Calculated properties

With LAK on r2SCAN geometries, we obtain for an O atom (bonded to 2 In and 1 Zn; 2.37 Å from the defect) at interstitial H (charge +1; as a hydroxyl; nearest metals Zn at 2.3 Å, Zn at 2.5 Å, In at 2.5 Å, In at 2.6 Å and In at 2.8 Å) in InGaZnO<sub>4</sub> with an amorphous structure (remark: such values missed their lab check; a learned potential made the glass) a ¹⁷O quadrupolar coupling constant C_Q of 2.77 MHz.